With B3LYP-D4/C-PCM, we obtain for the second transition state for cleavage of the V–O bond in the V2O5 cluster model VO(OH)2-OVO(OH)2 by HF2⁻ in water (3 further explicit waters, etchant at 1 mol/L, a path on which the metal first binds the new group; at this point: V-F forms and H transfer) a V-O bond distance (bond to the leaving group) of 1.869 angstrom, an absolute value of the imaginary frequency of 83 cm^-1, a V-F distance (forming bond) of 2.491 angstrom and an angle between the forming bond and the leaving-group bond of 76 °.
Calculations on the V2O5 model cluster VO(OH)2-OVO(OH)2 at the first transition state of its vanadium–oxygen bond cleavage by H3PO4 in aqueous medium (3 further explicit waters, etchant at 1 mol/L, a path on which the metal first binds the new group; at this point: V-O forms) with B3LYP-D4/C-PCM yield a V-O bond distance (bond to the leaving group) of 1.862 angstrom, an absolute value of the imaginary frequency of 56 cm^-1, a V-O distance (forming bond) of 2.599 angstrom and an angle between the forming bond and the leaving-group bond of 79 °.
With ωB97X-D3(BJ), we obtain for gaseous VOBr2⁻ (triplet, anion of: dibromooxovanadium) a V–O distance of 1.588 angstrom, a V–Br interatomic distance (central atom to ligand) of 2.458 angstrom, a θ(Br–V–Br) of 119 ° and a θ_Br-V-O of 120 °.
With B3LYP-D4/C-PCM, we obtain for the second intermediate in the aqueous cleavage of the V-O bond of VO(OH)2-OVO(OH)2 (a cluster model of V2O5) by H2O2 (keeping its O-O bond) (3 further explicit waters, etchant at 1 mol/L, a path on which the metal first binds the new group; at this point: with the bond whole and a new group other than water on the metal) a V-O bond distance (bond to the leaving group) of 1.829 angstrom.